Computed values

substitutional N at a site 4.0 Å below the Rh(110) surface, N relaxes off the site by RPBE on rescaled rev-vdW-DF2 geometries (remark: the same calculation in rev-vdW-DF2 missed its lab check on pure metals) -> substitution energy E_sub with NH3 gas minus 3/2 H2 as the N reservoir and solid Rh as the Rh reservoir 3.62 eV, E_seg (vs. equivalent site 5.2 Å deep, negative when this site is preferred) 0.07 eV
Ga-doped Ir(100) (one substitutional Ga in the topmost layer) by BEEF-vdW on rescaled rev-vdW-DF2 geometries (remark: the same calculation in rev-vdW-DF2 missed its lab check on pure metals; the real surface reconstructs, unlike this one) -> substitution energy E_sub with GaH3 gas minus 3/2 H2 as the Ga reservoir and solid Ir as the Ir reservoir -2.73 eV, E_seg (vs. equivalent site 3.8 Å deep, negative when this site is preferred) -1.12 eV
Cu in place of one Mo atom in the top plane of the stepped Mo(321) surface by BEEF-vdW on rescaled rev-vdW-DF2 geometries (remark: the same calculation in rev-vdW-DF2 missed its lab check on pure metals; run without spin, though it may be magnetic) -> reaction energy ΔE for host + Cu(s) → Cu-substituted host + Mo(s) -0.32 eV, E_seg (vs. equivalent site 4.0 Å deep, negative when this site is preferred) -1.40 eV
Mg in place of one Si atom 4.4 Å below the Co/Si-terminated CoSi(100) surface by rev-vdW-DF2 (remark: this method missed its lab check on pure metals; the clean slab may be magnetic) -> reaction energy ΔE for host + Mg(s) → Mg-substituted host + Si(s) 1.33 eV
one Sb atom replacing one Si atom 1.9 Å under the Si-terminated (10-12) face of NbSi2 by r²SCAN+rVV10 on rescaled rev-vdW-DF2 geometries (remark: the same calculation in rev-vdW-DF2 missed its lab check on pure metals) -> substitution energy E_sub with SbH3 gas minus 3/2 H2 as the Sb reservoir and solid Si as the Si reservoir -0.08 eV, E_seg (vs. equivalent site 4.1 Å deep, negative when this site is preferred) -0.07 eV
substitutional Ge at a site 2.5 Å below the Cu(110) surface by rev-vdW-DF2 (remark: this method missed its lab check on pure metals) -> reaction energy ΔE for host + Ge(s) → Ge-substituted host + Cu(s) 0.09 eV, E_seg (vs. equivalent site 3.7 Å deep, negative when this site is preferred) 0.03 eV
In_Ni in NiSi2(111) (Si-terminated, site depth 3.8 Å) by BEEF-vdW on rescaled rev-vdW-DF2 geometries (remark: the same calculation in rev-vdW-DF2 missed its lab check on pure metals; metastable, as a structure with a displaced host atom lies over 1 eV lower) -> substitution energy of In for Ni (In referenced to gas-phase InH3 minus 3/2 H2, Ni to ferromagnetic bulk Ni) 2.86 eV
Al in place of one Ti atom 4.2 Å below the Al-terminated γ-TiAl(110) surface, indices of the four-atom cell by r²SCAN+rVV10 on rescaled rev-vdW-DF2 geometries (remark: the same calculation in rev-vdW-DF2 missed its lab check on pure metals; the slab may have a lower magnetic state) -> reaction energy ΔE for host + Al(s) → Al-substituted host + Ti(s) 0.12 eV
H_Co in CoSi2(111) (Si-terminated, site depth 3.8 Å), H sits at the side of the vacancy, whose formation is included by r²SCAN+rVV10 on rescaled rev-vdW-DF2 geometries (remark: the same calculation in rev-vdW-DF2 missed its lab check on pure metals; the thin clean slab is slightly more stable with its upper planes slid) -> substitution energy (H taken from gaseous ½ H2, Co returned to ferromagnetic solid Co) 2.52 eV
P in place of one N atom 2.4 Å below the N-terminated ε-TaN(10-11) surface by rev-vdW-DF2 (remark: this method missed its lab check on pure metals) -> substitution energy (P taken from gaseous PH3 minus 3/2 H2, N returned to gaseous NH3 minus 3/2 H2) 2.93 eV, E_seg (vs. equivalent site 4.8 Å deep, negative when this site is preferred) -0.21 eV
Mo in place of one Si atom 4.4 Å below the Si-terminated tetragonal MoSi2(112) surface by RPBE on rescaled rev-vdW-DF2 geometries (remark: the same calculation in rev-vdW-DF2 missed its lab check on pure metals) -> reaction energy ΔE for host + Mo(s) → Mo-substituted host + Si(s) 2.18 eV
substitutional Mg at a site 4.4 Å below the W(110) surface by r²SCAN+rVV10 on rescaled rev-vdW-DF2 geometries (remark: the same calculation in rev-vdW-DF2 missed its lab check on pure metals) -> reaction energy ΔE for host + Mg(s) → Mg-substituted host + W(s) 1.34 eV
Hf_Ta in Al3Ta(110) (Al-terminated, site depth 1.3 Å) by RPBE on rescaled rev-vdW-DF2 geometries (remark: the same calculation in rev-vdW-DF2 missed its lab check on pure metals) -> reaction energy ΔE for host + Hf(s) → Hf-substituted host + Ta(s) -0.28 eV, E_seg (vs. equivalent site 4.0 Å deep, negative when this site is preferred) -0.14 eV
B in place of one Si atom in the top plane of the Si-terminated C49-TiSi2(021) surface, axes a < c < b by r²SCAN+rVV10 on rescaled rev-vdW-DF2 geometries (remark: the same calculation in rev-vdW-DF2 missed its lab check on pure metals; the real surface would probably be partly covered by its own adatoms) -> substitution energy E_sub with BH3 gas minus 3/2 H2 as the B reservoir and solid Si as the Si reservoir 0.02 eV, E_seg (vs. equivalent site 5.4 Å deep, negative when this site is preferred) 0.58 eV
Cl substituting for one Ru atom 2.3 Å beneath the stepped Ru(10-15) surface by rev-vdW-DF2 (remark: this method missed its lab check on pure metals; metastable, as the impurity lies over 1 eV lower away from the site) -> substitution energy ΔE_sub (Cl source: HCl gas minus 0.5 H2, Ru sink: solid Ru) 4.04 eV, E_seg (vs. equivalent site 3.9 Å deep, negative when this site is preferred) -0.14 eV
one N atom replacing one Al atom 1.1 Å under the Al-terminated (110) face of Al3Ti, N relaxes off the site by rev-vdW-DF2 (remark: this method missed its lab check on pure metals; metastable, as a structure with a displaced host atom lies lower) -> substitution energy E_sub with NH3 gas minus 3/2 H2 as the N reservoir and solid Al as the Al reservoir 1.17 eV, E_seg (vs. equivalent site 4.0 Å deep, negative when this site is preferred) 0.14 eV
Hf in place of one Ir atom 0.6 Å below the Si-terminated IrSi(011) surface, axes b < a < c, Hf relaxes off the site by r²SCAN+rVV10 on rescaled rev-vdW-DF2 geometries (remark: the same calculation in rev-vdW-DF2 missed its lab check on pure metals) -> reaction energy ΔE for host + Hf(s) → Hf-substituted host + Ir(s) 0.20 eV
substitutional S on the Rh site 0.8 Å below the Si-terminated (011) surface of MnP-type RhSi, axes b < a < c, S relaxes off the site by r²SCAN+rVV10 on rescaled rev-vdW-DF2 geometries (remark: the same calculation in rev-vdW-DF2 missed its lab check on pure metals) -> substitution energy of S for Rh (S referenced to gas-phase H2S minus H2, Rh to solid Rh) 1.47 eV, E_seg (vs. equivalent site 3.3 Å deep, negative when this site is preferred) -1.59 eV
Ge in place of one Ni atom 4.4 Å below the Ni-terminated δ-Ni2Si(100) surface, axes b < a < c by BEEF-vdW on rescaled rev-vdW-DF2 geometries (remark: the same calculation in rev-vdW-DF2 missed its lab check on pure metals; the clean slab may be magnetic) -> Ge-on-Ni substitutional formation energy E_form with chemical potentials from the elemental solids (Ni ferromagnetic) 2.28 eV
Si in place of one Al atom 2.1 Å below the Al/Co-terminated CoAl(110) surface by RPBE on rescaled rev-vdW-DF2 geometries (remark: the same calculation in rev-vdW-DF2 missed its lab check on pure metals) -> reaction energy ΔE for host + Si(s) → Si-substituted host + Al(s) -0.27 eV, E_seg (vs. equivalent site 4.1 Å deep, negative when this site is preferred) -0.21 eV
O substituting for one Si atom at a depth of 0.7 Å in Si/Ti-terminated TiSi(210), axes b < c < a, O relaxes off the site by rev-vdW-DF2 (remark: this method missed its lab check on pure metals) -> substitution energy of O for Si (O referenced to gas-phase H2O minus H2, Si to solid Si) 0.04 eV, E_seg (vs. equivalent site 5.0 Å deep, negative when this site is preferred) -0.39 eV
substitutional Cu at a site 4.6 Å below the Pt(111) surface by RPBE on rescaled rev-vdW-DF2 geometries (remark: the same calculation in rev-vdW-DF2 missed its lab check on pure metals) -> reaction energy ΔE for host + Cu(s) → Cu-substituted host + Pt(s) -0.53 eV
In substituting for one Ni atom at a depth of 4.0 Å in Ni/Si-terminated NiSi(111), axes b < a < c by rev-vdW-DF2 (remark: this method missed its lab check on pure metals; metastable, as a structure with a displaced host atom lies over 1 eV lower) -> substitution energy of In for Ni (In referenced to gas-phase InH3 minus 3/2 H2, Ni to ferromagnetic bulk Ni) 1.44 eV
B_Zr in ZrSi2(021) (Si-terminated, site depth 4.6 Å), axes c < a < b, B relaxes off the site by BEEF-vdW on rescaled rev-vdW-DF2 geometries (remark: the same calculation in rev-vdW-DF2 missed its lab check on pure metals; a host atom moved far off its site; metastable, as the impurity lies lower away from the site) -> substitution energy E_sub with BH3 gas minus 3/2 H2 as the B reservoir and solid Zr as the Zr reservoir 4.63 eV